Simulation summary

Formula; Symmetry; System; Theory; Calculated energy gap [eV]
GeSiC2; P3m1; -; GW (G₀W₀@PBEsol); 2.44
orthorhombic KCO2; Pbam; +1.5% [010]/[001] shear strain; PBE; 2.78